Calculated properties

WMoTeS3, sheet | CHGNet 0.3.0 (machine-learned potential) | alloy formation energy referenced to the corresponding WMoS₄ and WMoTe₄ sheets 28.43 meV per atom
WMoTe₂S₂, free-standing 2D crystal | PBEsol (remark: doubtful: it includes the strain energy of another functional's geometry) | alloy formation energy referenced to the corresponding WMoS₄ and WMoTe₄ sheets 9.213 meV per atom
WMoTe₃S, free-standing 2D crystal | Stillinger-Weber (force field) | alloy formation energy referenced to the corresponding WMoS₄ and WMoTe₄ sheets 23.27 meV per atom